First-principles data

formula, system, theory, remark, result
gaseous Ca(O2CH)2, name: bis(formato)calcium, binary-encounter-Bethe (BEB) theory on G0W0 levels//ωB97X-D3(BJ), not checked against measurements, energy of the electron-impact ionisation cross-section maximum 88 eV
"amorphous multicomponent oxide with In, Ga and Zn cations in a mole ratio of 1:3:2", "O atom (of a hydroxyl; neighbours Ga at 1.91 Å (which has 5 O), Zn at 2.07 Å (5 O); H at 0.971 Å; 0.97 Å from the defect) at interstitial H (charge +1; as a hydroxyl; nearest metals Ga at 2.3 Å, Ga at 2.4 Å, Zn at 2.5 Å, Zn at 2.9 Å and Ga at 3.1 Å), broadening = 1 eV, energy calibrated to expt. ZnO peak", LAK with a full core hole on r²SCAN geometries, such values missed their lab check; a learned potential made the glass; includes a lasting rearrangement of the glass, photon energy at which the O K-edge absorption cross section first reaches 0.25 Mb 533.69 eV; center of gravity of the O K-edge absorption from 528 to 548 eV 539.38 eV; oxygen K-edge absorption peak energy (1st of 3 peaks) 536.1 eV; position of the 2nd of 3 oxygen K-edge absorption peaks 540.2 eV; photon energy at the 3rd of 3 O K-edge absorption maxima 542.2 eV